Calculated properties

compound; space group; case; functional; maximum PM-phase persistent d-shell moment [μB]; maximum instantaneous local moment of a d shell [μB]; quasiparticle mass renormalisation
ZrFe4Au; F-43m, cubic; -1% biaxial strain in the (001) plane; PBEsol+DMFT; 1.565; 2.262; 3.702